* diffusion of the pair of substitutional S and a vacancy on Sc sites along the Σ5 (310)[001] symmetric tilt grain boundary in L12 Al3Sc: GGA-PBEsol (remark: not checked against measurements) segregation energy from the same defect in bulk Al3Sc (negative if bound) -1.75 eV